Calculated properties

HSE06 predicts that a (10-10)-oriented surface of MgRh<sub>2</sub> (P6<sub>3</sub>/mmc) (slab thickness = 4.4 Å) has a theoretical bandgap of 0.0 eV. PET-MAD-S 1.6 (machine-learned potential) gives SrMgAg (Pnma) (remark: without LO-TO splitting) a top zone-centre optical mode of 200 cm^-1.